* Hf5Zr4 (No. 193), partner: MgO(001): a learned potential, on a structure that it relaxed and DFT didn't work of adhesion to MgO(001) by a learned potential, on a structure that it relaxed and DFT didn't 1.38 J/m², wetting ratio with MgO(001) by a learned potential, on a structure that it relaxed and DFT didn't 0.34
* Hf6ZnAl2 (No. 139), partner: MgO(001): a learned potential, on a structure that it relaxed and DFT didn't work of adhesion to MgO(001) by a learned potential, on a structure that it relaxed and DFT didn't 0.54 J/m²